normal spinel magnesium aluminate, Cr dopant on a Mg site, in the growth that favours it most, with chemical potentials relative to the elements of 0 eV for Cr and -2.14 eV for Mg
functional: r²SCAN with HSE06 band edges
remark: not checked against measurements
formation energy (charge +2, Fermi level at VBM): -5.32 eV
formation energy (charge +1, Fermi level at VBM): -2.63 eV
formation energy (charge 0, Fermi level at VBM): 1.47 eV
formation energy (charge -1, Fermi level at VBM): 7.56 eV
ΔHf (EF = E_VBM + Eg/2): 0.96 eV

the gas-phase reaction RuCpEt(CO)2 + NH3 → RuCp(NH2)(CO)2 + C2H6
functional: r²SCAN-D4//PBE0-D3(BJ)
remark: not checked against measurements; the barrier from the reactants' complex may be much higher
single-step enthalpy of the transition state relative to separated reactants at 298 K: 210.7 kJ mol⁻¹

a free-standing (010) film of 2 cation layers cut from antipolar orthorhombic (Pbca) ZrO2, indexed on a 10.1 × 5.3 × 5.1 Å cell, bare
functional: LDA on r²SCAN+rVV10 geometries
remark: not checked against measurements; the film left that phase as it relaxed, and what it became depends on the search
slab energy in excess of the bulk crystal divided by the total area of both surfaces: 1.397 J m⁻²
E_rel (reference: bulk monoclinic P21/c): 1142.4 meV per cation
abs(E_vac(top face) − E_vac(bottom face)): 0.00 eV

silicon, Li hopping between interstitial positions, path: the lowest for long-range travel, charge +1
functional: r²SCAN
remark: this method missed its lab check
diffusion barrier at -1.5% volume change under isotropic (hydrostatic) strain: 0.677 eV
diffusion barrier at +1.5% volume change under isotropic (hydrostatic) strain: 0.628 eV
diffusion barrier with -2% equibiaxial strain applied in the (001) plane (most favourable orientation): 0.692 eV
diffusion barrier with +2% equibiaxial strain applied in the (001) plane (most favourable orientation): 0.609 eV
lowest migration barrier over all orientations with uniaxial stress along [110] giving -1% strain: 0.649 eV
lowest migration barrier over all orientations with uniaxial stress along [110] giving +1% strain: 0.630 eV